DFT results

AlGa<sub>3</sub>O<sub>4</sub>F<sub>4</sub> (#187)
functional: DFT (r2SCAN)
total (electronic + ionic) dielectric constant: 10.0

Ca<sub>2</sub>HgSSe<sub>2</sub> (#36)
functional: DFT-PBEsol
total (electronic + ionic) dielectric constant: 12.1

B<sub>4</sub>AsP<sub>3</sub> (#8)
functional: DFT (r2SCAN)
total (electronic + ionic) dielectric constant: 8.9

Ge<sub>5</sub>SnN<sub>8</sub> (#166)
functional: DFT-PBEsol
total (electronic + ionic) dielectric constant: 16.7

ScTaO<sub>4</sub> (#109)
functional: DFT-PBEsol
total (electronic + ionic) dielectric constant: 40.7

MgCd<sub>2</sub>SeTe<sub>2</sub> (#156)
functional: DFT (LDA)
remark: doubtful
total (electronic + ionic) dielectric constant: 10.4

Au2MgSiSe2Te2 (C2)
functional: DFT-PBEsol
total (electronic + ionic) dielectric constant: 14.3

SiC<sub>2</sub>N<sub>4</sub> (#224), pressure: 3 GPa
functional: DFT (r2SCAN)
total (electronic + ionic) dielectric constant: 4.5

Zn2PtO4 (Cmmm)
functional: DFT-PBEsol
remark: doubtful
total (electronic + ionic) dielectric constant: 15.2

Hf3N4 (C2/m)
functional: DFT (r2SCAN)
total (electronic + ionic) dielectric constant: 42.9
measured: Hf3N4 (amorphous): static permittivity 30 (film, grown by atomic layer deposition)

Ba<sub>2</sub>SrCaO<sub>4</sub> (#10)
functional: r²SCAN+D3(BJ)
total (electronic + ionic) dielectric constant: 34.3

Li2AcAlSe3S (Cm)
functional: DFT-PBEsol
total (electronic + ionic) dielectric constant: 13.4